Simulation summary

## Bi2CuO4 (I4cm)
r²SCAN results
density of states effective mass for electrons: 9.5 m_e
N_c at 300 K: 7.3e+20 per cm³
gap to the next-higher conduction band in the same spin channel: 0.80 eV
hole mass: 2.3 m_e
DOS effective mass m*_DOS (holes): 8.4 m_e
effective density of states at the valence band edge at 300 K: 6.1e+20 per cm³

## Ge1 Li1 O5 Ta1 (C2/c)
r²SCAN results
density of states effective mass for electrons: 2.3 m_e
N_c at 300 K: 8.8e+19 per cm³
energy distance from the lowest conduction band to the next: 0.15 eV
hole mass: 3.5 m_e
DOS effective mass m*_DOS (holes): 8.1 m_e
effective density of states at the valence band edge at 300 K: 5.8e+20 per cm³

## Ag1 Cl3 H1 Rb1 (C2/m)
r²SCAN+rVV10 results
density of states effective mass for electrons: 0.71 m_e
N_c at 300 K: 1.5e+19 per cm³
energy distance from the lowest conduction band to the next: 1.03 eV
hole mass: 1.8 m_e
DOS effective mass m*_DOS (holes): 2.4 m_e
effective density of states at the valence band edge at 300 K: 9.3e+19 per cm³

## Ba1 Mn1 O7 P2 (P-1)
r²SCAN+U results
density of states effective mass for electrons: 0.56 m_e
N_c at 300 K: 1e+19 per cm³
gap to the next-higher conduction band in the same spin channel: 0.51 eV
DOS effective mass m*_DOS (holes): 19 m_e
effective density of states at the valence band edge at 300 K: 2.1e+21 per cm³
spacing between the uppermost valence band and the next one of like spin: 0.00 eV

## K1 O12 P3 U2 (R-3c)
r²SCAN+U results
density of states effective mass for electrons: 6.1 m_e
N_c at 300 K: 3.7e+20 per cm³
gap to the next-higher conduction band in the same spin channel: 0.00 eV
spin splitting between the conduction band edges: 0.83 eV
DOS effective mass m*_DOS (holes): 15 m_e
effective density of states at the valence band edge at 300 K: 1.4e+21 per cm³

## orthorhombic perovskite SmRhO3
r²SCAN results
density of states effective mass for electrons: 7.2 m_e
N_c at 300 K: 4.8e+20 per cm³
energy distance from the lowest conduction band to the next: 0.00 eV
hole mass: 2.2 m_e
DOS effective mass m*_DOS (holes): 2.2 m_e
effective density of states at the valence band edge at 300 K: 8.1e+19 per cm³

## plutonium(III) oxybromide (P4/nmm)
r²SCAN results
density of states effective mass for electrons: 7.4 m_e
N_c at 300 K: 5.1e+20 per cm³
gap to the next-higher conduction band in the same spin channel: 0.08 eV
hole mass: 27 m_e
DOS effective mass m*_DOS (holes): 33 m_e
effective density of states at the valence band edge at 300 K: 4.8e+21 per cm³

## As1 La1 P4 (P21/m)
r²SCAN results
density of states effective mass for electrons: 0.55 m_e
N_c at 300 K: 1e+19 per cm³
energy distance from the lowest conduction band to the next: 0.78 eV
hole mass: 1.1 m_e
DOS effective mass m*_DOS (holes): 1.6 m_e
effective density of states at the valence band edge at 300 K: 5.1e+19 per cm³